{"compound": "Cu1 Pd2 Sn1", "space_group": "I4/mmm", "system": "-1.5% isotropic strain within the (010) plane", "method": "MACE-MPA-0 (machine-learned potential)", "V/N [Å3/atom]": 15.5}
{"compound": "ordered Hf₀.₅Ti₀.₅Li", "space_group": "P4mm", "method": "r2SCAN", "V/N [Å3/atom]": 19.8}
{"compound": "N5 Ta2 Ti2 V1", "space_group": "P6̄m2", "method": "PET-OMat-S (machine-learned potential)", "V/N [Å3/atom]": 10.1}
{"compound": "ordered Ge₀.₂Si₀.₈", "space_group": "C2/m", "method": "LDA", "V/N [Å3/atom]": 20.3}
{"compound": "Cu1 In2 P1 Se2", "space_group": "I4̄m2", "method": "PBEsol", "V/N [Å3/atom]": 24.5}
{"compound": "Al4 Ni5 Ta1", "space_group": "P4/mmm", "method": "PBEsol", "V/N [Å3/atom]": 12.1}
{"compound": "ordered Sr₀.₇₅Ca₀.₂₅Br₂", "space_group": "I4/mmm", "system": "-1.5% uniaxial strain parallel to [001]", "method": "HSE06", "V/N [Å3/atom]": 32.8}
{"compound": "Au4Sn3GeAs4", "space_group": "P1", "method": "SevenNet-l3i5 (machine-learned potential)", "V/N [Å3/atom]": 25.9}
{"compound": "TiAs", "space_group": "P4/nmm", "method": "WC", "V/N [Å3/atom]": 16.6}
{"compound": "Ni2 O8 V2 Zn1", "space_group": "Cmce", "method": "r2SCAN+rVV10", "V/N [Å3/atom]": 10.6}
{"compound": "In1 Li1 O2", "space_group": "I4₁/amd", "method": "PBEsol", "V/N [Å3/atom]": 10.9}
{"compound": "Au1 La1 O2 S1", "space_group": "P2₁", "system": "-2.4% isotropic strain within the (001) plane", "method": "PBEsol", "V/N [Å3/atom]": 19.3}